| compound | symmetry | system | theory | remark | substitution energy [eV] |
|---|---|---|---|---|---|
| rhombohedral CdPSbSn | R3m | S_{P} defect, 1 in every 7 substituted | LDA | doubtful: it includes the strain energy of another functional's geometry | -1.04 |
| cubic Ba2SnTiO6 (barium tin titanium oxide) | Fm-3m | Hf_{Sn} defect, 1 in every 4 substituted | PET-OMat-S (machine-learned potential) | - | -5.93 |
| rhombohedral Ti-Mo-Al compound TiMo3Al3 | R3 | vanadium-on-Ti substitution, 1 in every 5 substituted | MACE-MPA-0 (machine-learned potential) | - | 0.14 |
| trigonal Ca-Mg-Bi compound CaMg2Bi2 | P-3m1 | Sn_{Bi} defect, 1 in every 12 substituted | LDA | - | 0.76 |
| trigonal P2Pd3S8 | P-3m1 | Sn_{P} defect, 1 in every 4 substituted | PBE | doubtful: it includes the strain energy of another functional's geometry | 1.39 |
| monoclinic Ge5Si | P21 | Bi_{Si} defect, 1 in every 4 substituted | PET-OMat-S (machine-learned potential) | - | 0.96 |
| monoclinic Mg2ScGa3O8 (magnesium scandium gallium oxide) | Cm | Pb_{Ga} defect (site 3 of 3), 1 in every 6 substituted | PET-OMat-S (machine-learned potential) | - | 4.30 |
| zircon-type GeO4Th | - | Ta_{Th} defect, 1 in every 6 substituted | r2SCAN+D3(BJ) | doubtful: it includes the strain energy of another functional's geometry | 6.37 |
| monoclinic ordered InSe0.25S0.75 | Pm | Br_{Se} defect, 1 in every 4 substituted | PBE | doubtful: it includes the strain energy of another functional's geometry | 0.34 |
| orthorhombic ordered Hf0.5Ti0.5N | Pmmn | Sn_{Ti} defect, 1 in every 8 substituted | r2SCAN | - | 6.75 |
| Hf2TiVO8 | Pm | In substituting for Hf (site 1 of 2), 1 in 4 | PBE | doubtful | 5.32 |
| trigonal AsGa3NP | P3m1 | S_{P} defect, 1 in every 4 substituted | PBE | - | -0.34 |
| TlGaSeTe | P-6m2 | As substituting for Te, 1 in 8 | r2SCAN+rVV10+SOC | doubtful: it includes the strain energy of another functional's geometry | 0.88 |
| In3NAsSb | P3m1 | Si substituting for As, 1 in 4 | PBE | - | 1.22 |
| trigonal TaNbN (tantalum niobium nitride) | P31m | B_{N} defect (site 2 of 2), 1 in every 9 substituted | r2SCAN | - | 2.03 |
| monoclinic KLaS4Si | P21/m | Y_{La} defect, 1 in every 4 substituted | r2SCAN | - | 0.46 |
| rhombohedral ordered GaP0.4As0.6 | R3m | C_{P} defect (site 2 of 2), 1 in every 8 substituted | PET-MAD-S 1.6+D3(BJ) (machine-learned potential) | - | 2.66 |
| hexagonal GaN | - | Mn_{Ga} defect, 1 in every 18 substituted | PBE | doubtful: it includes the strain energy of another functional's geometry | 1.46 |
| monoclinic GeN4Si2 | Pm | C_{N} defect (site 4 of 8), 1 in every 16 substituted | PBEsol | - | 3.66 |
| orthorhombic CaBe2Ge2 (calcium beryllium germanide) | Cmme | In_{Ge} defect (4-fold site), 1 in every 12 substituted | PET-MAD-S 1.6 (machine-learned potential) | - | 0.47 |
| α-Sb2Te3 | - | Se_{Te} defect (3-fold site), 1 in every 21 substituted | rev-vdW-DF2 | - | -0.15 |
| rhombohedral ScZnInO4 (scandium zinc indium oxide) | R3m | Ge_{In} defect, 1 in every 4 substituted | PBEsol | doubtful | 1.52 |
| IrSi | P213 | Pd substituting for Ir, 1 in 16 | PBE | doubtful: it includes the strain energy of another functional's geometry | 0.07 |
| trigonal ordered GaTe0.75Se0.25 | P3m1 | P_{Te} defect (site 2 of 3), 1 in every 12 substituted | r2SCAN+D3(BJ) | doubtful | 0.82 |
| monoclinic La2O7Si2 | P21/m | Cl_{O} defect (site 4 of 5), 1 in every 28 substituted | PBEsol | - | 5.53 |
| trigonal ordered Sn0.5Ge0.25Si0.25 | P3m1 | In_{Ge} defect (site 2 of 2), 1 in every 8 substituted | PBEsol | - | 0.39 |
| tetragonal ordered Mg0.8Cd0.2O | I4/m | Cu_{Cd} defect, 1 in every 4 substituted | PBE | - | 0.88 |
| trigonal In2AlSb3 (indium aluminum antimonide) | P3m1 | Cd_{In} defect (site 4 of 4), 1 in every 12 substituted | PET-OMat-S (machine-learned potential) | - | 0.35 |
| trigonal Ge2Sc2Te5 | P-3m1 | Sn_{Sc} defect, 1 in every 8 substituted | optB88-vdW | doubtful: it includes the strain energy of another functional's geometry | 2.58 |
| cubic MoNiSi (molybdenum nickel silicide) | F-43m | Fe_{Ni} defect, 1 in every 8 substituted | PET-OMat-S (machine-learned potential) | - | -1.15 |
| trigonal Li | P-3m1 | Ag_{Li} defect, 1 in every 72 substituted | MACE-MPA-0 (machine-learned potential) | - | -0.63 |
| Fe2AlO4 spinel | Fd-3m | Ti substituting for Al, 1 in 4 | PBEsol | - | -0.71 |